DFT results

* gas-phase dissociation thiophene → C4H3S (SMILES [c]1ccsc1) + H: CCSD(T)//ωB97X-D3(BJ) (remark: not checked against measurements) bond dissociation energy (BDE) at 0 K 4.93 eV
* diamond cubic Si (space group Fd-3m), Au on Si's site next to interstitial C, charge 0, spin 3/2, about Cs symmetry, nucleus: Si with 4 Si at 2.34 to 2.36 Å, 3.2 Å from the atom with the most spin, mean of 2 alike: r2SCAN on HSE06 geometries (remark: a state with opposed spins is lower; the ground state is unsure) ∫(ρ↑ − ρ↓) dV over the atom's Voronoi cell 0.035 electrons
* Si-O hydrolysis step in acidic wet etching of SiO2 (modeled by the Si(OH)2F-OSiH3 cluster) with aqueous H3O⁺, 1 further explicit water, etchant at 1 mol/L, associative path: r2SCAN-D4/SMD//B3LYP-D4 (remark: this method missed its lab check; a structure keeps a stray imaginary mode; with so few waters the separated reactants lie too high, so the etchant seems too reactive) Gibbs free energy ΔG at 25 °C of the second transition state, in which the Si–O bond breaks and H is transferred, referenced to infinitely separated reactants 82.9 kJ mol⁻¹
* WC (space group P-6m2, no. 187), unsupported nanowire of diameter 0.65 nm with its axis along [10-10], made, W8C8 per period, 16 atoms in total: PBEsol on rescaled r2SCAN geometries (remark: functionals differ widely on its moments) highest atom-resolved magnetic moment 0.00 μB
* wurtzite-type ZnO with beryllium substituted on 8.33% of the cation sites, (0001)-oriented film at +1% biaxial strain, single Zn44Be4O48 special quasirandom structure: DFT (PBEsol) (remark: not checked against measurements) k_t² 8.3 %
* two-atom system of uncharged Ar and Ca in free space, lowest electronic state found, classical scattering, repulsive part of the potential, vs. center-of-mass energy: scalar-relativistic Hartree-Fock (remark: not checked against measurements) MTCS at 100 eV 3.89 Å², MTCS at 300 eV 2.09 Å², MTCS at 1000 eV 0.939 Å², MTCS at 3000 eV 0.406 Å²
* pristine Cu(100), ordered monolayer of the thiol C12H26S (R-SH → RS* + ½ H2, R = dodecyl), molecules packed at 4.51 per nm², 2 to a cell: rev-vdW-DF2 (remark: without the metal adatoms that real thiolates bind) number of gauche dihedrals in the tail chains 0 per cell, avg. no. of bonds to substrate 4 per molecule, avg. bond length, adsorbate S to substrate Cu 2.35 Å
* Pca21-phase HfO2 doped with 6.25% Al and 6.25% Y (cation-site basis) and containing 3.12% compensating O vacancies (O-site basis), mechanically free, single SQS configuration Hf28Al2Y2O62, uniform polarization flip, spacer layers turn polar and polar layers turn into spacers: r2SCAN+rVV10 (remark: not checked against measurements; the polar phase is strongly distorted) ferroelectric switching barrier 34.8 meV per formula unit, energy difference between the reversed and initial states at fixed dopant positions 27.2 meV per formula unit, c-axis spontaneous polarization, half the polarization change on switching 33.6 μC/cm2
* amorphous mixed oxide of indium, gallium and zinc in the atomic proportions 2:2:1, Zn atom (bonded to 5 O at 1.97 to 2.34 Å), defect-free, melt-quenched sample 1: LAK on r2SCAN geometries (remark: such values missed their lab check; a learned potential made the glass; the sign means little, as η is near 1) ⁶⁷Zn NQCC (C_Q) 18.7 MHz
* gaseous SiCl2(OSiMe3), name: dichloro(trimethylsiloxo)silicon: ωB97M-V//ωB97X-D3(BJ) Si 3p contribution to the orbital from which the electron is removed in vertical ionisation 36 %, Cl 3p contribution to the orbital from which the electron is removed in vertical ionisation 27 %, Si 3s contribution to the orbital from which the electron is removed in vertical ionisation 26 %, O 2p contribution to the orbital from which the electron is removed in vertical ionisation 5 %, fraction of the orbital vacated by vertical ionization not spanned by the occupied free-atom shells 5 %, RMS radius of the orbital vacated by vertical ionization 1.8 Å
* O vacancy near the interface of a-HfO2 on ML MoS2, 6.1 Å from interface 1 in a-HfO2, coordinated by 3 Hf: TASK (remark: one site in one model; shallow levels aren't counted; includes a wider rearrangement of the stack; a lower structure may be missing) charge state of lowest formation energy for E_F from E_v to E_c of monolayer MoS2 2 e
* wurtzite AlN with Ca on 25% of the cation sites and Ti on 25% of the cation sites, stress-free, one quasi-random Al24Ca12Ti12N48 cell, single domain: r2SCAN+rVV10 (remark: not checked against measurements) elastic constant C11 248 GPa, elastic constant C12 133 GPa, elastic constant C13 115 GPa, elastic constant C33 195 GPa, elastic constant C44 78 GPa
* amorphous Ga-Zn-O with Ga:Zn = 5:1, O atom (bonded to 3 Ga; 3.44 Å from the defect) at interstitial H (charge -1; as a hydroxyl; nearest metals Ga at 2.4 Å, Ga at 2.6 Å, Ga at 2.6 Å, Ga at 2.8 Å and Zn at 2.8 Å): DFT (r2SCAN) (remark: such values missed their lab check; a learned potential made the glass; it may ionize in a larger cell; metals trap two of the electrons, and in HSE06 such forms are almost never as stable as charge +1; includes a lasting rearrangement of the glass) ¹⁷O NMR quadrupolar coupling parameter C_Q 5.89 MHz, η_Q 0.37
* self-supporting (001)-cut sheet of tetragonal anatase (I41/amd) TiO2 made up of 8 layers of cations, pristine surface: HSE06 on r2SCAN+rVV10 geometries (remark: not checked against measurements; the k-mesh can miss a band edge) χ (bulk CBM, two-surface average) 4.26 eV
* amorphous In-Zn-O with In:Zn = 1:1, O atom (neighbours Zn at 1.96 Å (which has 4 O), Zn at 2.03 Å (4 O), In at 2.05 Å (5 O), In at 2.42 Å (3 O); 3.21 Å from the defect) at an O vacancy holding one H (charge -1; as H on metal; the missing O was bonded to 1 In and 3 Zn; nearest metals Zn at 1.8 Å, Zn at 2.1 Å, In at 2.2 Å, Zn at 2.4 Å and Zn at 3.3 Å): DFT (r2SCAN) (remark: such values missed their lab check; a learned potential made the glass; it may ionize in a larger cell; metals trap two of the electrons, and in HSE06 such forms are almost never as stable as charge +1; the sign means little, as η is near 1) ¹⁷O NMR quadrupolar coupling parameter C_Q 2.53 MHz, η_Q 0.94
* Ta3B2 (space group P4/mbm, no. 127): RPBE + Boltzmann transport (remark: the same calculation in r2SCAN missed its lab check) ρ_a(373 K), phonon-limited 15.9 uOhm cm, ρ_c(373 K), phonon-limited 9.39 uOhm cm, direction-averaged phonon-limited resistivity at 373 K 12.9 uOhm cm